DFT results

| Formula | Symmetry | Case | Method | Remark | Quadrupole coupling eQVzz/h of ⁷³Ge [MHz] | Net spin on the atom (in its Voronoi cell) [electrons] |
|---|---|---|---|---|---|---|
| rutile GeO2 | No. 136 | Si-vacancy pair (Si_Ge–V_O), charge +1, spin 1/2, about C2v symmetry, nucleus: Ge with 6 O at 1.88 to 1.93 Å, 3.41 Å from the atom with the most spin | r2SCAN on HSE06 geometries | this charge is never the stable one | 16.2 | 0.021 |